Task: estimate the Stillinger-Weber (force field) result for Cd3SeTe2 (space group Imm2).
Answer: bulk modulus B 46 GPa

Q: What does PET-OMat-S (machine-learned potential) give for Sn5STe4 (space group No. 139)?
A: The bulk modulus B is 36 GPa.

Q: What does PET-OMat-S (machine-learned potential) give for Hg8S5Se3 (space group No. 156)?
A: The bulk modulus B is 45 GPa.

Task: estimate the GGA-PBEsol result for InGa2As3 (space group No. 156).
Answer: bulk modulus B 63 GPa

Task: estimate the PBE+D3(BJ) result for GeSSe (space group No. 156).
Answer: bulk modulus B 40 GPa

Q: What does GGA-PBEsol give for Cs2TaNbO6 (space group Pmm2)?
A: The bulk modulus B is 70 GPa.

Task: estimate the PBE+D3 result for Te (space group Pm-3m).
Answer: bulk modulus B 56 GPa
Experimentally, Te (P3121) has a bulk modulus of 23 GPa (measurement temperature between 1 and 300 K).

Task: estimate the SevenNet-0 (machine-learned potential) result for PtNiAgCu5 (space group Pmm2).
Answer: bulk modulus B 152 GPa